First-principles data

At the PW91 level, HfTaNbC3 in P-3m1 (P-3m1 order with 33% unlike pairs) shows an electronic DOS in a window of about ±0.4 eV centered on the Fermi energy of 0.307 states/eV per atom.
At the DFT (PBE) level, GeSi2C2Sn in P3m1 shows an electronic DOS in a window of about ±0.4 eV centered on the Fermi energy of 0.123 states/eV per atom.
At the DFT (PBE) level, PdCoSi2 in P4mm, tetragonal (remark: doubtful: the average over energy may be far from the value at the Fermi level itself, and can even change the other way) shows an electronic DOS in a window of about ±0.4 eV centered on the Fermi energy of 0.456 states/eV per atom.
According to r2SCAN meta-GGA, VNbO4 in Pmma, orthorhombic has an electronic DOS in a window of about ±0.4 eV centered on the Fermi energy of 0.328 states/eV per atom, a spin polarisation near the Fermi level of 60.84 % and a max. atomic spin moment m_s of 1.152 Bohr magnetons.